According to HSE06, La,Y-codoped polar orthorhombic (Pca2_1) HfO2 with La on 6.25% and Y on 6.25% of the cation sites and compensating vacancies on 3.12% of the O sites (stress-free, one quasi-random Hf28La2Y2O62 cell, single domain, axis 1 the long one and 3 along the polarization as counted from fluorite) (remark: not checked against measurements) has an elastic constant C44 of 68 GPa, an elastic constant C55 of 62 GPa and an elastic constant C66 of 88 GPa.
According to r²SCAN, La,Ce-codoped polar orthorhombic (Pca2_1) HfO2 with La on 12.5% and Ce on 6.25% of the cation sites and compensating vacancies on 3.12% of the O sites (stress-free, one quasi-random Hf26La4Ce2O62 cell, single domain, axis 1 the long one and 3 along the polarization as counted from fluorite) (remark: not checked against measurements; the polar phase is strongly distorted) has an elastic constant C44 of 74 GPa, an elastic constant C55 of 64 GPa and an elastic constant C66 of 84 GPa.